Crystal & Symmetry & Theory & Result \\
\hline
neighborite (NaMgF$_3$) & - & DFT-r2SCAN & nearest neighbours (Mg–F) 1.98 Å; nearest neighbours (Na–F) 2.27 Å \\
LiNO2·H2O & P21/c & r²SCAN+rVV10 & nearest neighbours (H–O) 0.99 Å; nearest neighbours (N–O) 1.25 Å; nearest neighbours (Li–O) 1.97 Å \\
TlV$_5$S$_8$ & No. 8 & DFT-r2SCAN & nearest neighbours (V–S) 2.29 Å; nearest neighbours (Tl–S) 3.23 Å \\
CsAgUSe$_3$ & No. 63 & r²SCAN+rVV10 & nearest neighbours (Ag–Se) 2.59 Å; nearest neighbours (U–Se) 2.87 Å; nearest neighbours (Cs–Se) 3.60 Å \\
Cd$_2$ZnO$_3$ & No. 44 & DFT-r2SCAN & nearest neighbours (Zn–O) 1.96 Å; nearest neighbours (Cd–O) 2.19 Å \\
AgTaS$_3$ & No. 63 & DFT-r2SCAN & nearest neighbours (Ag–S) 2.44 Å; nearest neighbours (Ta–S) 2.53 Å \\
K$_2$PrBr$_5$ & No. 62 & r²SCAN+rVV10 & nearest neighbours (Pr–Br) 2.95 Å; nearest neighbours (K–Br) 3.29 Å \\
LiCa4B3N6 & Im-3m & DFT-r2SCAN & nearest neighbours (B–N) 1.33 Å; nearest neighbours (Li–N) 2.21 Å; nearest neighbours (Ca–N) 2.54 Å \\
LiTiO(AsO$_4$) & No. 62 & DFT-r2SCAN & nearest neighbours (As–O) 1.68 Å; nearest neighbours (Ti–O) 1.71 Å; nearest neighbours (Li–O) 2.02 Å \\
Sr$_2$Zn$_2$P$_3$ & No. 12 & DFT-r2SCAN & nearest neighbours (P–P) 2.26 Å; nearest neighbours (Zn–P) 2.43 Å; nearest neighbours (Sr–P) 3.01 Å \\
SrCa$_2$As$_2$ & No. 164 & r²SCAN+rVV10 & nearest neighbours (Ca–As) 2.89 Å; nearest neighbours (Sr–As) 3.32 Å \\
InGaVF$_6$ & No. 149 & r²SCAN+U & nearest neighbours (Ga–F) 1.90 Å; nearest neighbours (V–F) 2.09 Å; nearest neighbours (In–F) 2.75 Å \\
MgNb$_2$S$_4$ & No. 58 & DFT-r2SCAN & nearest neighbours (Nb–S) 2.48 Å; nearest neighbours (Mg–S) 2.52 Å \\
AgScSnSe$_4$ & No. 74 & r²SCAN+rVV10 & nearest neighbours (Ag–Se) 2.57 Å; nearest neighbours (Sc–Se) 2.70 Å; nearest neighbours (Sn–Se) 2.70 Å \\
CeRuAsO & No. 129 & DFT-r2SCAN & nearest neighbours (Ce–O) 2.36 Å; nearest neighbours (Ru–As) 2.41 Å \\
Y$_3$VO$_7$ & No. 20 & DFT-r2SCAN & nearest neighbours (V–O) 1.76 Å; nearest neighbours (Y–O) 2.20 Å \\
B2 HfRu & No. 221 & DFT-r2SCAN & nearest neighbours (Hf–Ru) 2.80 Å \\
Na2TiCl4 & Pbam & r²SCAN+U & nearest neighbours (Ti–Cl) 2.55 Å; nearest neighbours (Na–Cl) 2.80 Å \\
O3-type NaCrO$_2$ & - & r²SCAN+U & nearest neighbours (Cr–O) 2.02 Å; nearest neighbours (Na–O) 2.34 Å \\
Ag$_3$Cu$_2$F$_7$ & No. 139 & DFT-r2SCAN & nearest neighbours (Cu–F) 1.91 Å; nearest neighbours (Ag–F) 2.27 Å \\
KAl(BH$_4$)$_4$ & No. 70 & DFT-r2SCAN & nearest neighbours (B–H) 1.20 Å; nearest neighbours (Al–H) 1.84 Å; nearest neighbours (K–H) 2.69 Å \\
AgBi2RhO6 & R3 & DFT-r2SCAN & nearest neighbours (Rh–O) 1.99 Å; nearest neighbours (Bi–O) 2.18 Å; nearest neighbours (Ag–O) 2.28 Å \\
W$_3$Te$_4$Se$_2$ & No. 156 & r²SCAN+rVV10 & nearest neighbours (W–Se) 2.56 Å; nearest neighbours (W–Te) 2.71 Å \\
stannite Ag$_2$CdSnSe$_4$ & - & r²SCAN+rVV10 & nearest neighbours (Sn–Se) 2.56 Å; nearest neighbours (Ag–Se) 2.62 Å; nearest neighbours (Cd–Se) 2.66 Å \\